{"formula": "C17H12Br2N4O2S", "sg": "P-1", "xc": "r2SCAN+rVV10", "2p orbital population per N atom (occupied states)": 3.3, "normalized first moment of the occupied N 2p projected density of states about the VBM [eV]": -4.66, "3p orbital population per S atom (occupied states)": 3.8, "normalized first moment of the occupied S 3p projected density of states about the VBM [eV]": -3.76, "4p orbital population per Br atom (occupied states)": 5.0, "normalized first moment of the occupied Br 4p projected density of states about the VBM [eV]": -2.18}